DFT results

| crystal | space group | case | functional | remark | result |
|---|---|---|---|---|---|
| orthorhombic CaMgB14 | #74 | at a temperature of 600 K | r²SCAN | - | median mean free path of heat carriers 35 nm; median velocity of the phonons responsible for heat conduction 5.9 km s⁻¹; median phonon lifetime (heat-carrying modes) 4.6 ps |
| Cs4Mg3H10 | Cmce | electrons | HSE06+SOC | - | S (900 K, doping 1e+18 cm⁻³) -653 μV/K; S (900 K, doping 1e+19 cm⁻³) -456 μV/K; S (900 K, doping 1e+20 cm⁻³) -264 μV/K; S (900 K, doping 1e+21 cm⁻³) -104 μV/K |
| rhombohedral ordered Ga0.5Al0.5O | #166 | valence-band holes | r2SCAN+SOC | The undoped crystal's own electrons and holes change the coefficient by 10 μV/K or more up to 10¹⁹ per cm³ at 300 K, up to 10²⁰ at 600 K and up to 10²⁰ at 900 K, and the second set's often at heavier doping and lower temperature too. Those values hang on the overlap, and on giving electrons and holes the same relaxation time. r2SCAN can close a real gap. HSE06 gives these bands a gap of 0.08 eV | S (600 K, doping 1e+18 cm⁻³) 56 μV/K; S (600 K, doping 1e+19 cm⁻³) 61 μV/K; S (600 K, doping 1e+20 cm⁻³) 61 μV/K |
| monoclinic cadmium phosphinate | #15 | - | r2SCAN and r2SCAN+rVV10 | - | maximum polar LO phonon wavenumber 2432 cm-1 |
| NaFeF3 | Cmcm | - | r2SCAN+U and HSE06 | - | εs 7.5 |
| monoclinic YHfF7 | #4 | - | r²SCAN | signs depend on the cell's orientation | electro-optic coefficient r22 0.50 pm/V; electro-optic coefficient r32 0.23 pm/V; electro-optic coefficient r12 -0.15 pm/V; electro-optic coefficient r43 0.12 pm/V; electro-optic coefficient r52 0.07 pm/V; electro-optic coefficient r61 0.04 pm/V |
| tetragonal Ba3In2O5Te | #123 | electron carriers | r2SCAN+SOC | The undoped crystal's own electrons and holes change the coefficient by 10 μV/K or more up to 10¹⁹ per cm³ at 300 K, up to 10¹⁹ at 600 K and up to 10¹⁹ at 900 K, and the second set's often at heavier doping and lower temperature too. Those values hang on the gap, and on giving electrons and holes the same relaxation time. r2SCAN usually makes a gap too narrow. HSE06 gives these bands a gap of 0.42 eV | maximum PF/τ at 300 K with a Seebeck coefficient of at least 100 μV/K in magnitude 1.6 ×10¹⁰ W/(m K² s); maximum PF/τ at 600 K with a Seebeck coefficient of at least 100 μV/K in magnitude 4.3 ×10¹⁰ W/(m K² s); maximum PF/τ at 900 K with a Seebeck coefficient of at least 100 μV/K in magnitude 7.4 ×10¹⁰ W/(m K² s) |
| Cs2SiS3 | C2/m | - | r2SCAN+rVV10 | - | ΔE_hull 0.0 meV/atom; E_coh 3.96 eV per atom; mass density 3.32 g/cm³ |